Calculated properties

compound & space group & case & theory & result \\
\hline
V$_3$Sb(PO$_4$)$_6$ & P1 & 121Sb Mössbauer spectrum & DFT (r2SCAN) & Sb Mössbauer isomer shift with respect to InSb 9.75 mm/s; antimony nuclear quadrupole coupling e²Qq -0.57 mm/s; principal EFG component V$_{zz}$ at the Sb site 1.29 ×10²¹ V/m²; (V$_{xx}$ − V$_{yy}$)/V$_{zz}$ at the Sb site 0.35 \\
Mg$_3$BiSb & P$\bar{1}$ & 121Sb Mössbauer spectrum & r2SCAN+rVV10 & Sb Mössbauer isomer shift with respect to InSb 1.34 mm/s; antimony nuclear quadrupole coupling e²Qq -1.63 mm/s; principal EFG component V$_{zz}$ at the Sb site 3.72 ×10²¹ V/m²; (V$_{xx}$ − V$_{yy}$)/V$_{zz}$ at the Sb site 0.20 \\
La$_2$Au$_2$Sb & P4/mbm & 121Sb Mössbauer spectrum & r2SCAN+rVV10 & Sb Mössbauer isomer shift with respect to InSb -0.08 mm/s; antimony nuclear quadrupole coupling e²Qq 11.28 mm/s; principal EFG component V$_{zz}$ at the Sb site -25.7 ×10²¹ V/m²; (V$_{xx}$ − V$_{yy}$)/V$_{zz}$ at the Sb site 0.00 \\
Fe$_2$SbSe$_3$ & Pm & 121Sb Mössbauer spectrum & DFT (r2SCAN) & Sb Mössbauer isomer shift with respect to InSb -2.49 mm/s; antimony nuclear quadrupole coupling e²Qq -9.93 mm/s; principal EFG component V$_{zz}$ at the Sb site 22.7 ×10²¹ V/m²; (V$_{xx}$ − V$_{yy}$)/V$_{zz}$ at the Sb site 0.62 \\
LiScCoSb & F$\bar{4}$3m & 121Sb Mössbauer spectrum & DFT (r2SCAN) & Sb Mössbauer isomer shift with respect to InSb 3.28 mm/s; antimony nuclear quadrupole coupling e²Qq 0.00 mm/s \\
Li$_3$MnSbO$_6$ & C2 & 121Sb Mössbauer spectrum & DFT (r2SCAN) & Sb Mössbauer isomer shift with respect to InSb 7.64 mm/s; antimony nuclear quadrupole coupling e²Qq -2.25 mm/s; principal EFG component V$_{zz}$ at the Sb site 5.13 ×10²¹ V/m²; (V$_{xx}$ − V$_{yy}$)/V$_{zz}$ at the Sb site 0.04 \\
BaSrYSbO$_6$ & P222 & 121Sb Mössbauer spectrum & DFT (r2SCAN) & Sb Mössbauer isomer shift with respect to InSb 8.44 mm/s; antimony nuclear quadrupole coupling e²Qq -0.17 mm/s; principal EFG component V$_{zz}$ at the Sb site 0.40 ×10²¹ V/m²; (V$_{xx}$ − V$_{yy}$)/V$_{zz}$ at the Sb site 0.68 \\
Ti$_4$AuC$_2$Sb & P$\bar{6}$m2 & 121Sb Mössbauer spectrum & DFT (r2SCAN) & Sb Mössbauer isomer shift with respect to InSb -0.16 mm/s; antimony nuclear quadrupole coupling e²Qq 12.37 mm/s; principal EFG component V$_{zz}$ at the Sb site -28.2 ×10²¹ V/m²; (V$_{xx}$ − V$_{yy}$)/V$_{zz}$ at the Sb site 0.00 \\
Li$_3$SbSe$_3$ & R3c & 121Sb Mössbauer spectrum & DFT (r2SCAN) & Sb Mössbauer isomer shift with respect to InSb -3.89 mm/s; antimony nuclear quadrupole coupling e²Qq 10.05 mm/s; principal EFG component V$_{zz}$ at the Sb site -22.9 ×10²¹ V/m²; (V$_{xx}$ − V$_{yy}$)/V$_{zz}$ at the Sb site 0.00 \\
BaAgAuSb$_2$ & I$\bar{4}$m2 & 121Sb Mössbauer spectrum & r2SCAN+rVV10 & Sb Mössbauer isomer shift with respect to InSb 0.10 mm/s; antimony nuclear quadrupole coupling e²Qq -11.33 mm/s; principal EFG component V$_{zz}$ at the Sb site 25.9 ×10²¹ V/m²; (V$_{xx}$ − V$_{yy}$)/V$_{zz}$ at the Sb site 0.66 \\
USbS & P4/nmm & 121Sb Mössbauer spectrum & DFT (r2SCAN) & Sb Mössbauer isomer shift with respect to InSb -0.67 mm/s; antimony nuclear quadrupole coupling e²Qq 16.17 mm/s; principal EFG component V$_{zz}$ at the Sb site -36.9 ×10²¹ V/m²; (V$_{xx}$ − V$_{yy}$)/V$_{zz}$ at the Sb site 0.00 \\
Y$_3$BiSb$_2$ & Immm & 121Sb Mössbauer spectrum & r2SCAN+rVV10 & Sb Mössbauer isomer shift with respect to InSb 1.49 mm/s; antimony nuclear quadrupole coupling e²Qq -0.24 mm/s; principal EFG component V$_{zz}$ at the Sb site 0.56 ×10²¹ V/m²; (V$_{xx}$ − V$_{yy}$)/V$_{zz}$ at the Sb site 0.41 \\
ordered AlSb$_{0.25}$As$_{0.75}$ & P$\bar{4}$3m & 121Sb Mössbauer spectrum & r2SCAN+rVV10 & Sb Mössbauer isomer shift with respect to InSb 1.76 mm/s; antimony nuclear quadrupole coupling e²Qq 0.00 mm/s \\
Cs$_2$RbAg$_3$Sb$_2$ & R$\bar{3}$m & 121Sb Mössbauer spectrum & r2SCAN+rVV10 & Sb Mössbauer isomer shift with respect to InSb 0.80 mm/s; antimony nuclear quadrupole coupling e²Qq -2.13 mm/s; principal EFG component V$_{zz}$ at the Sb site 4.86 ×10²¹ V/m²; (V$_{xx}$ − V$_{yy}$)/V$_{zz}$ at the Sb site 0.00 \\
Y4SbTe3 & I4/mmm & 121Sb Mössbauer spectrum & r2SCAN+rVV10 & Sb Mössbauer isomer shift with respect to InSb 1.78 mm/s; antimony nuclear quadrupole coupling e²Qq 1.64 mm/s; principal EFG component V$_{zz}$ at the Sb site -3.75 ×10²¹ V/m²; (V$_{xx}$ − V$_{yy}$)/V$_{zz}$ at the Sb site 0.00 \\
CsSb$_2$F$_7$ & C2/c & 121Sb Mössbauer spectrum & DFT (r2SCAN) & Sb Mössbauer isomer shift with respect to InSb -5.21 mm/s; antimony nuclear quadrupole coupling e²Qq 15.62 mm/s; principal EFG component V$_{zz}$ at the Sb site -35.6 ×10²¹ V/m²; (V$_{xx}$ − V$_{yy}$)/V$_{zz}$ at the Sb site 0.07 \\
Pt$_2$SbS$_6$ & C2/m & 121Sb Mössbauer spectrum & r2SCAN+rVV10 & Sb Mössbauer isomer shift with respect to InSb -3.97 mm/s; antimony nuclear quadrupole coupling e²Qq -3.53 mm/s; principal EFG component V$_{zz}$ at the Sb site 8.04 ×10²¹ V/m²; (V$_{xx}$ − V$_{yy}$)/V$_{zz}$ at the Sb site 0.19 \\
KSbIF3 & P-1 & 121Sb Mössbauer spectrum & DFT (r2SCAN) & Sb Mössbauer isomer shift with respect to InSb -5.84 mm/s; antimony nuclear quadrupole coupling e²Qq 12.50 mm/s; principal EFG component V$_{zz}$ at the Sb site -28.5 ×10²¹ V/m²; (V$_{xx}$ − V$_{yy}$)/V$_{zz}$ at the Sb site 0.35 \\
ordered InSb$_{0.5}$As$_{0.5}$ & P$\bar{4}$m2 & 121Sb Mössbauer spectrum & r2SCAN+rVV10 & Sb Mössbauer isomer shift with respect to InSb 0.59 mm/s; antimony nuclear quadrupole coupling e²Qq -1.71 mm/s; principal EFG component V$_{zz}$ at the Sb site 3.89 ×10²¹ V/m²; (V$_{xx}$ − V$_{yy}$)/V$_{zz}$ at the Sb site 0.00 \\
ordered Sn$_2$Sb$_{0.5}$As$_{2.5}$ & I4/mmm & 121Sb Mössbauer spectrum & DFT (r2SCAN) & Sb Mössbauer isomer shift with respect to InSb -3.67 mm/s; antimony nuclear quadrupole coupling e²Qq -1.49 mm/s; principal EFG component V$_{zz}$ at the Sb site 3.41 ×10²¹ V/m²; (V$_{xx}$ − V$_{yy}$)/V$_{zz}$ at the Sb site 0.00 \\
La$_5$SbS$_4$ & I4/mmm & 121Sb Mössbauer spectrum & r2SCAN+rVV10 & Sb Mössbauer isomer shift with respect to InSb 0.87 mm/s; antimony nuclear quadrupole coupling e²Qq -1.95 mm/s; principal EFG component V$_{zz}$ at the Sb site 4.45 ×10²¹ V/m²; (V$_{xx}$ − V$_{yy}$)/V$_{zz}$ at the Sb site 0.00 \\
YVSbO$_6$ & Cc & 121Sb Mössbauer spectrum & DFT (r2SCAN) & Sb Mössbauer isomer shift with respect to InSb 7.81 mm/s; antimony nuclear quadrupole coupling e²Qq 3.04 mm/s; principal EFG component V$_{zz}$ at the Sb site -6.93 ×10²¹ V/m²; (V$_{xx}$ − V$_{yy}$)/V$_{zz}$ at the Sb site 0.64 \\
HgSbAs & R3m & 121Sb Mössbauer spectrum & r2SCAN+rVV10 & Sb Mössbauer isomer shift with respect to InSb -2.82 mm/s; antimony nuclear quadrupole coupling e²Qq 4.76 mm/s; principal EFG component V$_{zz}$ at the Sb site -10.9 ×10²¹ V/m²; (V$_{xx}$ − V$_{yy}$)/V$_{zz}$ at the Sb site 0.00 \\
AgSbSO$_2$F$_6$ & P2$_1$/c & 121Sb Mössbauer spectrum & DFT (r2SCAN) & Sb Mössbauer isomer shift with respect to InSb 9.75 mm/s; antimony nuclear quadrupole coupling e²Qq 0.36 mm/s; principal EFG component V$_{zz}$ at the Sb site -0.83 ×10²¹ V/m²; (V$_{xx}$ − V$_{yy}$)/V$_{zz}$ at the Sb site 0.28 \\